Calculated properties

nitrogen-doped t-Hf₀.₅Zr₀.₅O₂ (P42/nmc), anion-site dopant fraction 3.12%, compensating oxygen-vacancy fraction 1.56% of O sites, film constrained in plane to the (111) net of the polar phase, biaxially strained by 0%, own lowest-energy orientation, alloy modeled by one Hf₁₆Zr₁₆O₆₁N₂ SQS / DFT (PBEsol) (remark: the same calculation in r2SCAN+rVV10 missed its lab check) / film energy relative to the polar orthorhombic phase (Pca2_1) film: 28.9 meV per formula unit
tetragonal (P42/nmc) HfO2 with Gd on 6.25% of the cation sites and compensating vacancies on 1.56% of the O sites, clamped to the polar phase's (001) plane at +2% biaxial strain, in its own lowest orientation, one quasi-random Hf30Gd2O63 cell / DFT (PBEsol) (remark: the same calculation in r2SCAN+rVV10 missed its lab check; the tetragonal cell is distorted, and is tetragonal only on average) / film energy relative to the polar orthorhombic phase (Pca2_1) film: 10.5 meV per formula unit